Calculated properties

Calculations on N_i[0] in orthorhombic In1 N6 Sc5 (Pmmm) (48-atom supercell) with r2SCAN+D3(BJ) yield a cell spin magnetic moment of 1 μB and a largest atomic spin magnetic moment of 0.195 μB.
Calculations on V_Al[0] (site 4 of 5) in trigonal Al5 As4 Ga1 P2 (P3m1) (48-atom supercell) with r2SCAN+D3(BJ)-ATM (remark: doubtful: the moment doesn't fit the electron count, so bands are partly filled on this k-mesh) yield a cell spin magnetic moment of 1.222 μB and a largest atomic spin magnetic moment of 0.307 μB.
With HSE, we obtain for a neutral Pb-on-Te antisite in Pb2SeTe (Pmmn) (32-atom cell) (remark: doubtful) a cell spin magnetic moment of 2 μB and a largest atomic spin magnetic moment of 0.382 μB.
Calculations on Fe_Hf in cotunnite HfO2 (substitution level 1/8) with r2SCAN+rVV10 yield a cell spin magnetic moment of 4 μB and a largest atomic spin magnetic moment of 3.052 μB.